Calculations on the (101̄0) surface of Sc₃RhGa₃Si₂ [P6̄2m] (5.7 Å slab) with HSE06 hybrid DFT yield a workfunction of 3.69 eV. With DFT (PBEsol), we obtain for the (110) surface of Zr₂TiNb₂N₅ [I4mm] (6.6 Å slab) (remark: doubtful: the cell's symmetry or starting geometry may have kept it from a lower structure) a workfunction of 2.67 eV. With r2SCAN meta-GGA, we obtain for a film, in (100) orientation, of Fe₂CoPdNi₂ (thickness ≈ 11 Å, indices referred to the ordered cell, Ir substituted for the outermost Ni) a workfunction of 4.73 eV. With DFT (PBEsol), we obtain for a (001) film of Sr3Rh4Zn2 (about 8 Å thick (on the ordered crystal's own axes)) a workfunction of 2.95 eV. Calculations on the (110) surface of Ti2Ru5Al3 [P2/m] (5.5 Å film) with DFT (PBEsol) yield a workfunction of 4.01 eV. Calculations on the (010) surface of In2Te [C2/m] (10.9 Å film) with HSE06 hybrid DFT yield a workfunction of 4.21 eV. With DFT-LDA, we obtain for the (101̄1) surface of SrSn₂Ge₂ [P3̄m1] (10.6 Å slab) a workfunction of 3.86 eV. With BEEF-vdW, we obtain for the (110) surface of cerium disilicide [I4₁/amd] (7.1 Å slab) a workfunction of 3.95 eV.